DFT results

With r2SCAN+rVV10, we obtain for TaGaSe$_4$ in Cmmm, no. 65 a N(E) within ~0.2 eV of E$_F$ of 0.157 states/eV per atom. With PBEsol, we obtain for Zr$_3$HfCN$_3$ in R3m, no. 160 (uniaxial strain ε = +0.5% along [1-100]) a N(E) within ~0.2 eV of E$_F$ of 0.305 states/eV per atom, a total energy per atom referenced to zero strain of 0.331 meV atom⁻¹ and a σ (uniaxial, tension positive) of 1.882 GPa.